Task: estimate the r²SCAN+rVV10 result for CrZn2Tl2Se4 [C2/m, No. 12].
Answer: net moment 0.00 μB per atom